Computed values

PbAs2S4 (R-3m); r2SCAN+rVV10; ΔH_f -0.26 eV/atom
Ba1 Ge2 O6 Sr1 (Fm-3m); DFT-PBEsol; ΔH_f -2.26 eV/atom
barium metatantalate (BaTa2O6) (C2/m); MACE-MPA-0 (machine-learned potential); ΔH_f -3.15 eV/atom
Ga1 In1 S1 Se1 (R3m); MACE-MPA-0 (machine-learned potential) (remark: doubtful: it relaxed to a cell whose proportions differ from the given one's by over 8%); ΔH_f -0.41 eV/atom
N6 Ti1 Zr5 (P-6m2); MS-PBEl; ΔH_f -1.61 eV/atom
TiSTe (P-6m2); hybrid DFT (HSE06) (remark: doubtful: it includes the strain energy of another functional's geometry); ΔH_f -0.92 eV/atom
Se2 Te1 (P41212); DFT-PBEsol; ΔH_f 0.10 eV/atom
CsCd4As3 (P4/mmm); DFT (LDA) (remark: doubtful: it includes the strain energy of another functional's geometry); ΔH_f -0.20 eV/atom